Simulation summary

1. monoclinic HfZr<sub>5</sub>B<sub>3</sub>N<sub>2</sub> (Cm): PET-OMat-S (machine-learned potential) E<sub>form</sub> -0.99 eV/atom
2. eta-Ti<sub>3</sub>Cu<sub>3</sub>O, C on the O site, 1 out of 4: r2SCAN electronic density of states near the Fermi level (within about 0.4 eV) 0.837 states/eV per atom
3. tetragonal Fe<sub>8</sub>Zn (I4/mmm): r2SCAN+rVV10 net magnetization 2.34 Bohr magnetons per atom
4. monoclinic ordered Ga<sub>0.6</sub>Al<sub>0.4</sub>P<sub>0.6</sub>Sb<sub>0.4</sub> (Cm), S on the P site (site 2 of 2), 1 out of 9: GAM (remark: doubtful: it includes the strain energy of another functional's geometry) substitution energy 0.46 eV
5. tetragonal Na<sub>6</sub>S<sub>2</sub>O<sub>9</sub> (I4/mmm): r2SCAN cell parameter a 6.785 Å, c-axis lattice parameter 9.594 Å
6. orthorhombic Ti<sub>3</sub>Sn, (010) surface, 5.2-Å-thick slab: r2SCAN+D3(BJ) specific surface energy 2.04 J/m2
7. monoclinic InGaTe<sub>3</sub> (P2<sub>1</sub>/c), (001) surface, 5.5-Å-thick slab: HSE06 calculated energy band gap 2.16 eV
8. monoclinic PdNi<sub>3</sub>N (C2/m), neutral vacancy on the N sublattice, 30-atom supercell, elemental reference states: PET-OMat-S (machine-learned potential) formation enthalpy 0.12 eV
9. tetragonal Mg<sub>2</sub>In<sub>9</sub>Bi (P4/mmm), Ca on the Mg site, 1 out of 4: PBEsol electronic density of states near the Fermi level (within about 0.4 eV) 0.441 states/eV per atom
10. orthorhombic HfPd<sub>6</sub>Zn<sub>5</sub> (Cmmm): PBEsol (remark: without LO-TO splitting) ω<sub>max</sub>(Γ) 202 cm⁻¹
11. hexagonal Ca<sub>3</sub>RhIn<sub>3</sub>Ge<sub>2</sub> (P-62m): PBEsol+DMFT highest long-lived on-site d-electron moment in the paramagnetic (PM) phase 0.049 Bohr magnetons, largest instantaneous d-electron local moment 1.091 Bohr magnetons, m*/m<sub>band</sub> 1.017
12. monoclinic Fe<sub>2</sub>Nb<sub>2</sub>O<sub>7</sub> (C2/m): PBEsol net magnetization 0.73 Bohr magnetons per atom